DFT results

r2SCAN meta-GGA run on low-density a-InGaZnO₄ model with ρ = 5.53 g·cm⁻³, Zn atom (with a share of the trapped electrons; neighbours O at 1.94, 1.99 and 1.99 Å; nearest metal Ga at 2.55 Å; 1.75 Å from the defect) at an O vacancy (charge 0; the missing O was bonded to 1 In, 1 Ga and 2 Zn; nearest metals Ga at 1.6 Å, Zn at 1.8 Å, In at 2.2 Å, Zn at 2.6 Å and Ga at 3.5 Å) (remark: not checked against measurements; a learned potential made the glass; with the core hole its sign may differ) finished: Zn 1s binding energy shift in the initial-state approximation, relative to the Zn mean in the pristine film = 0.49 eV, initial-state Zn 1s core-level binding energy shift relative to the same atom in the defect-free structure = 0.70 eV